DFT results

compound & symmetry & case & theory & remark & result \\
\hline
monoclinic hafnia & P2$_{1}$/c, no. 14 & $\mathrm{Ti_{Hf}}$-$\mathrm{Zr_{Hf}}$ associate, charge -1, spin 1/2, about C1 symmetry, nucleus: Ti with 7 O at 2.03 to 2.32 Å, part of the defect and with the most spin & HSE & - & N↑ − N↓ in the atom's Voronoi cell 0.904 electrons; s contribution to the site's PAW-sphere spin magnetisation 0.005 electrons; PAW-sphere p spin population of the atom 0.006 electrons; d-projected spin magnetization within the atom's PAW sphere 0.872 electrons \\
4H-silicon carbide & P6$_{3}$mc, no. 186 & $\mathrm{Mg_{Si}}$-$\mathrm{C_{i}}$ associate, 4H polytype, charge -1, spin 1/2, on the quasi-cubic site of Si, about Cs symmetry, nucleus: Si with 4 C at 1.78 to 1.87 Å, 1.78 Å from the atom with the most spin, mean of 2 alike & DD-PBE0 on HSE06 geometries & - & N↑ − N↓ in the atom's Voronoi cell 0.052 electrons \\
diamond cubic silicon & Fd-3m, no. 227 & $\mathrm{Au_{Si}}$-$\mathrm{In_{Si}}$ associate, charge 0, spin 1, about C3v symmetry, nucleus: Si with 3 Si at 2.34 to 2.36 Å and 1 Au at 2.40 Å, 2.4 Å from the atom with the most spin, mean of 3 alike & PBEsol on HSE06 geometries & the ground state is unsure & N↑ − N↓ in the atom's Voronoi cell 0.188 electrons \\
rutile tin dioxide & P4$_{2}$/mnm, no. 136 & point defect $\mathrm{Mn_{Sn}}$, charge +1, spin 2, about C2v symmetry, nucleus: Sn with 6 O at 2.05 to 2.11 Å, 3.7 Å from the atom with the most spin, mean of 4 alike & r2SCAN on HSE06 geometries & - & N↑ − N↓ in the atom's Voronoi cell 0.001 electrons \\
3C-gallium phosphide & - & $\mathrm{Zn_{Ga}}$-$\mathrm{Zn_{Ga}}$ associate, charge -1, spin 1/2, about C2v symmetry, nucleus: Ga with 4 P at 2.36 to 2.38 Å, 5.91 Å from the atom with the most spin, mean of 2 alike & PBEsol on HSE06 geometries & probably depends on the cell's size & N↑ − N↓ in the atom's Voronoi cell 0.009 electrons \\